compound	space group	case	functional	remark	result
NaAuF4	I4/mcm	gap: HSE06, wavelength: 589, thickness: 500	r2SCAN with independent particles and HSE06's gap, where absorption reaches 1 per μm	0.36 eV above the gap	threshold energy hν for an absorption coefficient of 1 per micron 4.60 eV
Na3NbS4	I-43m	-	r2SCAN with independent particles and HSE06's gap, where absorption reaches 1 per μm	-	threshold energy hν for an absorption coefficient of 1 per micron 2.71 eV
KGaS2	I-42d	gap: HSE06, wavelength: 1064, thickness: 500	PBE with independent particles and HSE06's gap, where absorption reaches 1 per μm	-	threshold energy hν for an absorption coefficient of 1 per micron 3.63 eV
Ba3Zn2As2O2	C2/m	-	r2SCAN with independent particles and r2SCAN's gap, where absorption reaches 1 per μm	by direct transitions alone, 0.26 eV above the indirect gap	threshold energy hν for an absorption coefficient of 1 per micron 1.09 eV
AgCuGa2O4	R-3m	-	r2SCAN with independent particles and HSE06's gap, where absorption reaches 1 per μm	by direct transitions alone, 2.30 eV above the indirect gap	threshold energy hν for an absorption coefficient of 1 per micron 3.95 eV
Hg3Ge3Si5O17	P1	-	r2SCAN with independent particles and HSE06's gap, where absorption reaches 1 per μm	by direct transitions alone, 0.65 eV above the indirect gap	threshold energy hν for an absorption coefficient of 1 per micron 2.77 eV
SrInON	P63mc	-	r2SCAN with independent particles and r2SCAN's gap, where absorption reaches 1 per μm	-	threshold energy hν for an absorption coefficient of 1 per micron 1.27 eV
B2AsP	R3m	-	r2SCAN with independent particles and HSE06's gap, where absorption reaches 1 per μm	by direct transitions alone, 2.17 eV above the indirect gap	threshold energy hν for an absorption coefficient of 1 per micron 3.93 eV
Nb2O2IBr3	P1	-	an independent-particle absorption spectrum (r2SCAN+D4, shifted to HSE06's gap)	by direct transitions alone, 0.38 eV above the indirect gap	threshold energy hν for an absorption coefficient of 1 per micron 2.18 eV
silicon dibromide (SiBr2)	Pnma	-	an independent-particle absorption spectrum (r2SCAN, shifted to HSE06's gap)	by direct transitions alone, 0.10 eV above the indirect gap	threshold energy hν for an absorption coefficient of 1 per micron 2.62 eV
Sr4Al6O11Te	Cm	-	r2SCAN with independent particles and HSE06's gap, where absorption reaches 1 per μm	by direct transitions alone, 0.36 eV above the indirect gap	threshold energy hν for an absorption coefficient of 1 per micron 4.07 eV
SrYAgS3	C2/m	-	r2SCAN with independent particles and HSE06's gap, where absorption reaches 1 per μm	0.86 eV above the gap	threshold energy hν for an absorption coefficient of 1 per micron 2.65 eV
Ba2TaN3	C2/c	-	r2SCAN+rVV10 with independent particles and HSE06's gap, where absorption reaches 1 per μm	-	threshold energy hν for an absorption coefficient of 1 per micron 3.05 eV
LuAuO2	R-3m	gap: HSE06, wavelength: 589, thickness: 500	r2SCAN+rVV10 with independent particles and HSE06's gap, where absorption reaches 1 per μm	-	threshold energy hν for an absorption coefficient of 1 per micron 3.47 eV
GeSbTe2I	P-3m1	-	r2SCAN+D4 with independent particles and r2SCAN+D4's gap, where absorption reaches 1 per μm	by direct transitions alone, 0.05 eV above the indirect gap	threshold energy hν for an absorption coefficient of 1 per micron 0.86 eV
BaAlSiH	P3m1	-	r2SCAN with independent particles and r2SCAN's gap, where absorption reaches 1 per μm	by direct transitions alone, 0.43 eV above the indirect gap	threshold energy hν for an absorption coefficient of 1 per micron 1.40 eV
RbBr2Cl	Pnma	-	r2SCAN+rVV10 with independent particles and HSE06's gap, where absorption reaches 1 per μm	by direct transitions alone, 0.06 eV above the indirect gap	threshold energy hν for an absorption coefficient of 1 per micron 3.51 eV
Cs2BeGeSe4	Fddd	-	r2SCAN+rVV10 with independent particles and HSE06's gap, where absorption reaches 1 per μm	by direct transitions alone, 0.32 eV above the indirect gap	threshold energy hν for an absorption coefficient of 1 per micron 3.21 eV
KSn2I5	I4/mcm	-	r2SCAN+rVV10 with independent particles and HSE06's gap, where absorption reaches 1 per μm	by direct transitions alone, 0.42 eV above the indirect gap	threshold energy hν for an absorption coefficient of 1 per micron 2.42 eV
cesium hexafluorobromate (CsBrF6)	R-3	gap: own, wavelength: 589, thickness: 500	r2SCAN+rVV10 with independent particles and r2SCAN+rVV10's gap, where absorption reaches 1 per μm	-	threshold energy hν for an absorption coefficient of 1 per micron 4.30 eV
Cs3OBr	P63/mmc	-	r2SCAN+rVV10 with independent particles and HSE06's gap, where absorption reaches 1 per μm	-	threshold energy hν for an absorption coefficient of 1 per micron 3.23 eV
Na3NbSeS3	R3m	-	an independent-particle absorption spectrum (r2SCAN+D3, shifted to HSE06's gap)	-	threshold energy hν for an absorption coefficient of 1 per micron 2.58 eV; ion-clamped dielectric constant within the independent-particle approximation (IPA) 5.64; difference in optical absorption threshold between polarizations 0.01 eV; calculated absorption onset relative to the band gap 0.00 eV
CsKAsP2	Fmmm	-	r2SCAN+rVV10 with independent particles and HSE06's gap, where absorption reaches 1 per μm	by direct transitions alone, 0.30 eV above the indirect gap	threshold energy hν for an absorption coefficient of 1 per micron 1.23 eV
BiSBr	Pnma	-	r2SCAN+rVV10 with independent particles and r2SCAN+rVV10's gap, where absorption reaches 1 per μm	by direct transitions alone, 0.15 eV above the indirect gap	threshold energy hν for an absorption coefficient of 1 per micron 2.17 eV